Simulation summary

r2SCAN meta-GGA run on LiInF4 (Pbcn) finished: ω_max = 593 1/cm, highest long-wavelength LO phonon frequency ω_LO = 593 1/cm, average phonon wavenumber = 288 1/cm, Debye temperature from the mean phonon frequency = 553 K, widest gap in the phonon density of states = 0 1/cm, phonon zero-point energy E_ZP = 53.6 meV per atom
r2SCAN meta-GGA run on LiScO₂ (I4₁/amd) finished: ω_max = 767 1/cm, highest long-wavelength LO phonon frequency ω_LO = 767 1/cm, average phonon wavenumber = 363 1/cm, Debye temperature from the mean phonon frequency = 697 K, widest gap in the phonon density of states = 0 1/cm, phonon zero-point energy E_ZP = 67.6 meV per atom
r2SCAN+rVV10 run on Si(SO₄)₂ (C2/m) finished: ω_max = 1449 1/cm, highest long-wavelength LO phonon frequency ω_LO = 1448 1/cm, average phonon wavenumber = 567 1/cm, Debye temperature from the mean phonon frequency = 1088 K, widest gap in the phonon density of states = 165 1/cm, phonon zero-point energy E_ZP = 105.5 meV per atom
r2SCAN+U run on delafossite CuFeO₂ finished: ω_max = 728 1/cm, average phonon wavenumber = 328 1/cm, Debye temperature from the mean phonon frequency = 628 K, widest gap in the phonon density of states = 66 1/cm, phonon zero-point energy E_ZP = 60.9 meV per atom, c_V(298 K) = 0.521 J g⁻¹ K⁻¹
r2SCAN meta-GGA run on Ba₃AlO₄ (Pnma) (remark: may be too low, without LO-TO splitting) finished: ω_max = 767 1/cm
r2SCAN meta-GGA run on ordered ZnSiSb₀.₅As₁.₅ (C2) finished: ω_max = 407 1/cm, highest long-wavelength LO phonon frequency ω_LO = 392 1/cm, average phonon wavenumber = 204 1/cm, Debye temperature from the mean phonon frequency = 391 K, widest gap in the phonon density of states = 110 1/cm, phonon zero-point energy E_ZP = 37.9 meV per atom
r2SCAN+rVV10 run on BaCa₅Te₆ (C2/m) finished: ω_max = 225 1/cm, highest long-wavelength LO phonon frequency ω_LO = 225 1/cm, average phonon wavenumber = 117 1/cm, Debye temperature from the mean phonon frequency = 224 K, widest gap in the phonon density of states = 0 1/cm, phonon zero-point energy E_ZP = 21.7 meV per atom
r2SCAN meta-GGA run on MnPd7 (Fm-3m) finished: ω_max = 230 1/cm, average phonon wavenumber = 145 1/cm, Debye temperature from the mean phonon frequency = 278 K, widest gap in the phonon density of states = 0 1/cm, phonon zero-point energy E_ZP = 27.0 meV per atom, c_V(298 K) = 0.239 J g⁻¹ K⁻¹
r2SCAN+U run on beta-MnB₄O₇ finished: ω_max = 1343 1/cm, highest long-wavelength LO phonon frequency ω_LO = 1343 1/cm, average phonon wavenumber = 650 1/cm, Debye temperature from the mean phonon frequency = 1246 K, widest gap in the phonon density of states = 0 1/cm, phonon zero-point energy E_ZP = 120.8 meV per atom
r2SCAN+rVV10 run on CrAsSe4 (C2/m) finished: ω_max = 283 1/cm, average phonon wavenumber = 152 1/cm, Debye temperature from the mean phonon frequency = 292 K, widest gap in the phonon density of states = 0 1/cm, phonon zero-point energy E_ZP = 28.3 meV per atom, c_V(298 K) = 0.321 J g⁻¹ K⁻¹
r2SCAN+rVV10 run on BiSnBS₄ (P2₁) finished: ω_max = 899 1/cm, highest long-wavelength LO phonon frequency ω_LO = 899 1/cm, average phonon wavenumber = 251 1/cm, Debye temperature from the mean phonon frequency = 481 K, widest gap in the phonon density of states = 392 1/cm, phonon zero-point energy E_ZP = 46.7 meV per atom
r2SCAN meta-GGA run on Zn(IO₃)₂ (P2₁) finished: ω_max = 824 1/cm, highest long-wavelength LO phonon frequency ω_LO = 824 1/cm, average phonon wavenumber = 334 1/cm, Debye temperature from the mean phonon frequency = 640 K, widest gap in the phonon density of states = 224 1/cm, phonon zero-point energy E_ZP = 62.0 meV per atom
r2SCAN meta-GGA run on ZrFe₄Si₂ (Pnnm) finished: ω_max = 417 1/cm, average phonon wavenumber = 242 1/cm, Debye temperature from the mean phonon frequency = 464 K, widest gap in the phonon density of states = 41 1/cm, phonon zero-point energy E_ZP = 45.0 meV per atom, c_V(298 K) = 0.416 J g⁻¹ K⁻¹
r2SCAN meta-GGA run on leonardsenite (MgAlF₅·2H₂O) finished: ω_max = 3716 1/cm, highest long-wavelength LO phonon frequency ω_LO = 3716 1/cm, average phonon wavenumber = 768 1/cm, Debye temperature from the mean phonon frequency = 1473 K, widest gap in the phonon density of states = 1890 1/cm, phonon zero-point energy E_ZP = 142.8 meV per atom
r2SCAN meta-GGA run on Tb3CuSnS7 (P63) finished: ω_max = 397 1/cm, highest long-wavelength LO phonon frequency ω_LO = 397 1/cm, average phonon wavenumber = 191 1/cm, Debye temperature from the mean phonon frequency = 367 K, widest gap in the phonon density of states = 24 1/cm, phonon zero-point energy E_ZP = 35.6 meV per atom
r2SCAN+U run on PbMn₂SnO₈ (Cmmm) finished: ω_max = 772 1/cm, average phonon wavenumber = 381 1/cm, Debye temperature from the mean phonon frequency = 731 K, widest gap in the phonon density of states = 0 1/cm, phonon zero-point energy E_ZP = 70.9 meV per atom, c_V(298 K) = 0.394 J g⁻¹ K⁻¹